DFT results

* PSG with a 1:8 P:Si atomic ratio (modeled as Si32P4O74), reaction P-O + HF → P-F + H-O of one molecule with one P-O bond, before reaction, molecule adjacent to a single bond of length 1.58 Å selected for low TS energy, target P bound to 4 O, departing O bound to 2 P with a bond angle of 132°: r²SCAN+rVV10 (remark: the glass is a bond-switching model; other bonds change too; the molecule is no longer intact at the start) distance from the attacked P to the leaving O 1.71 Å, distance from the attacked P to the molecule's F 1.65 Å, distance from the molecule's F to the transferred H 3.18 Å, distance from the leaving O to the transferred H 2.16 Å